- NaLaNiWO₆ (P2₁): DFT-r2SCAN largest site-resolved magnetic moment 1.64 μB, μ_0M_s 0.00 T, magnetic energy difference ΔE = E_other − EFM (lowest-energy other order) -11 meV per magnetic atom